Calculated properties

At the BLYP level, HfZrNb2Se8 (space group P2/m) shows a mean density of states in a window of roughly ±0.4 eV centred on E_F of 0.763 states/eV per atom. According to PBEsol, trigonal C3Ge3Nb2Si4 (space group P3m1) has a mean density of states in a window of roughly ±0.4 eV centred on E_F of 0.310 states/eV per atom. According to vdW-DF2, hexagonal C3InNb4 (space group P6_3/mmc) has a mean density of states in a window of roughly ±0.4 eV centred on E_F of 0.277 states/eV per atom. According to LDA, orthorhombic ordered FeSn0.25Ge1.75 (space group Amm2) (-1% (100) biaxial strain) has a mean density of states in a window of roughly ±0.4 eV centred on E_F of 0.567 states/eV per atom, an electron spin polarization in an energy window around E_F of -31.47 % and a max. atomic spin moment m_s of 1.396 μ_B. According to PBE+D3(BJ), WMoTe4 (space group Pm) (-3% biaxial strain in the (001) plane) has a mean density of states in a window of roughly ±0.4 eV centred on E_F of 0.307 states/eV per atom, a strain energy of 19.63 meV atom⁻¹ and a half-trace of the in-plane stress tensor (compression negative) of -4.565 GPa. According to LDA, Ta4NbW3C4 (space group Pm) has a mean density of states in a window of roughly ±0.4 eV centred on E_F of 0.366 states/eV per atom. According to r2SCAN+rVV10, Cu4Zn4AsP3 (space group P-43m) (+3% biaxial strain in the (001) plane, other dimensions held) has a mean density of states in a window of roughly ±0.4 eV centred on E_F of 0.063 states/eV per atom and a half-trace of the in-plane stress tensor (compression negative) of 5.569 GPa. At the LDA level, trigonal Bi3GeInTe7 (space group P3m1) shows a mean density of states in a window of roughly ±0.4 eV centred on E_F of 0.165 states/eV per atom. According to PBE+rVV10L, trigonal ordered Hf0.8Zr0.2Se1.8Te0.2 (space group P3m1) has a mean density of states in a window of roughly ±0.4 eV centred on E_F of 0.141 states/eV per atom. According to PBE, orthorhombic CoNi3Si6Ti2 (space group Amm2) (uniaxially strained by +3% along [001]) has a mean density of states in a window of roughly ±0.4 eV centred on E_F of 0.317 states/eV per atom. According to WC, monoclinic Ag2CoSn (space group Pm) (NSP calculation) has a mean density of states in a window of roughly ±0.4 eV centred on E_F of 0.762 states/eV per atom. According to PBEsol, orthorhombic CN2Ta3 (space group Amm2) (uniaxially strained by +1.5% along [010]) has a mean density of states in a window of roughly ±0.4 eV centred on E_F of 0.230 states/eV per atom, a strain energy of 3.050 meV atom⁻¹ and a uniaxial normal stress (compression negative) of 6.048 GPa. At the vdW-DF-cx level, V3ReS6Se2 (space group P3m1) shows a mean density of states in a window of roughly ±0.4 eV centred on E_F of 0.654 states/eV per atom, an electron spin polarization in an energy window around E_F of -5.19 % and a max. atomic spin moment m_s of 0.684 μ_B. According to r2SCAN+D3(BJ), orthorhombic NbS8W3 (space group Pmm2) (+2.4% (010) biaxial strain) has a mean density of states in a window of roughly ±0.4 eV centred on E_F of 0.204 states/eV per atom, a strain energy of 18.23 meV atom⁻¹ and a half-trace of the in-plane stress tensor (compression negative) of 6.484 GPa. At the PBEsol level, monoclinic MoNbO4 (space group C2/m) (+1.2% (010) biaxial strain) shows a mean density of states in a window of roughly ±0.4 eV centred on E_F of 0.315 states/eV per atom, a strain energy of 4.027 meV atom⁻¹ and a half-trace of the in-plane stress tensor (compression negative) of 5.244 GPa. At the PBEsol level, monoclinic N3Ti2Zr (space group P2/m) shows a mean density of states in a window of roughly ±0.4 eV centred on E_F of 0.400 states/eV per atom. According to r²SCAN, monoclinic ordered W0.75Mo0.25STe (space group Pm) has a mean density of states in a window of roughly ±0.4 eV centred on E_F of 0.245 states/eV per atom. According to PBE, CrNbVN3 (space group P-6) has a mean density of states in a window of roughly ±0.4 eV centred on E_F of 0.384 states/eV per atom, an electron spin polarization in an energy window around E_F of 51.73 % and a max. atomic spin moment m_s of 1.471 μ_B. At the r²SCAN level, NbTi2W3N6 (space group P3m1) (at 10 GPa) shows a mean density of states in a window of roughly ±0.4 eV centred on E_F of 0.381 states/eV per atom. According to PBE, Ta8C3N5 (space group Pmmm) (Pmmm order with 54% unlike pairs) has a mean density of states in a window of roughly ±0.4 eV centred on E_F of 0.390 states/eV per atom and an energy measured from that of the Pmmm ordering with an unlike-pair fraction of 58% of 24.03 meV atom⁻¹. At the r²SCAN level, orthorhombic ordered Ta0.125Nb0.875N (space group Pmm2) (uniaxially strained by +1.5% along [010]) shows a mean density of states in a window of roughly ±0.4 eV centred on E_F of 0.170 states/eV per atom, a strain energy of 4.235 meV atom⁻¹ and a uniaxial normal stress (compression negative) of 8.864 GPa. According to PBE, rock salt LaSb (space group Fm-3m) has a mean density of states in a window of roughly ±0.4 eV centred on E_F of 0.197 states/eV per atom. According to optB86b-vdW, orthorhombic Mo3NbS8 (space group Pmm2) (remark: doubtful) has a mean density of states in a window of roughly ±0.4 eV centred on E_F of 0.239 states/eV per atom. At the WC level, AgS4Cl (space group I41/a) (on the lattice of AgS4Br) shows a mean density of states in a window of roughly ±0.4 eV centred on E_F of 0.736 states/eV per atom. According to LDA, orthorhombic Al4CuTi (space group Cmme) has a mean density of states in a window of roughly ±0.4 eV centred on E_F of 0.592 states/eV per atom. At the PBE level, orthorhombic ordered Co2Si0.25Ge0.75 (space group Imm2) shows a mean density of states in a window of roughly ±0.4 eV centred on E_F of 1.107 states/eV per atom. According to PBE, orthorhombic HfSi8V3 (space group Amm2) has a mean density of states in a window of roughly ±0.4 eV centred on E_F of 0.545 states/eV per atom. At the TPSS level, rhombohedral Cr7Ta6 (space group R-3m) (at the lattice parameters of W6Cr7) shows a mean density of states in a window of roughly ±0.4 eV centred on E_F of 0.864 states/eV per atom. At the GFN1-xTB (tight binding) level, Mo3ReS8 (space group P-6m2) (+0.8% biaxial strain in the (0001) plane) (remark: doubtful: it relaxed to a cell whose proportions differ from the given one's by over 8%) shows a mean density of states in a window of roughly ±0.4 eV centred on E_F of 0.203 states/eV per atom, a strain energy of 1.382 meV atom⁻¹ and a half-trace of the in-plane stress tensor (compression negative) of 1.515 GPa. At the PBEsol level, orthorhombic ordered Nb0.75Ta0.25O2 (space group Cmmm) (at the lattice parameters of Nb3VO8) shows a mean density of states in a window of roughly ±0.4 eV centred on E_F of 0.467 states/eV per atom. According to optB88-vdW, hexagonal ordered Ta0.5Nb0.5C (space group P-6) has a mean density of states in a window of roughly ±0.4 eV centred on E_F of 0.584 states/eV per atom. According to PBEsol, rhombohedral C7Mo2Si5 (space group R3m) (pressurized to 4 GPa) has a mean density of states in a window of roughly ±0.4 eV centred on E_F of 0.266 states/eV per atom.